At the r2SCAN-D4//ωB97X-D3(BJ) level, the reactant complex of the gas-phase addition Mo((CH3)3CN)2Cl2 + CH3OH → Mo((CH3)3CNH)((CH3)3CN)(CH3O)Cl2 (singlet) (remark: not checked against measurements) shows a relative enthalpy at 298 K (vs. separated reactants) of -46.2 kJ mol⁻¹.
At the r2SCAN+rVV10//rev-vdW-DF2 level, the cleavage of adsorbed N$_{2}$H$_{4}$ into 2 surface-bound NH$_{2}$ fragments on the (111) surface of iridium already carrying 1.9 acetylacetonate groups per square nanometer (1.61 nm² cell, acac: acetylacetonate) (remark: the same calculation in rev-vdW-DF2 missed its lab check on clean surfaces' barriers; any barrier to entering the layer is left out) shows an E$_{a}$,app (from the gas-phase reactant) of -1.55 eV.
At the r2SCAN level, cubic NiSi$_{2}$ (Fm-3m) (fluorite-type structure, in shear on (001) along [110], other stresses relaxed) (remark: past the peak, where the crystal may have given way; past the first instability in r2SCAN) shows an energy increase ΔE relative to the unsheared crystal at 40.2% shear strain of 397.6 meV atom⁻¹.
According to TASK on r2SCAN geometries, P63mc ZnO containing 2.6×10²¹ cm⁻³ of Ti_Zn substitutional defects (6.25% of Zn sites) (periodic array of neutral dopants, at the undoped r2SCAN lattice, site symmetry m, no spin-orbit coupling) (remark: not checked against measurements) has a computed undoped host band gap of 2.068 eV.